Computed values

crystal & system & method & remark & q(E$_F$ = E$_{VBM}$), a-Al$_2$O$_3$ [e] & stable charge state with the Fermi level at the conduction band minimum of a-Al$_2$O$_3$ [e] \\
\hline
interstitial H near the interface of amorphous Al2O3 on amorphous SiO2 & 4.9 Å into the amorphous Al2O3 from interface 2, bonded to 1 O at charge +1, bonded to 2 Al at charge -1 & TASK & one site in one model; shallow levels aren't counted; includes a wider rearrangement of the stack & 1 & -1 \\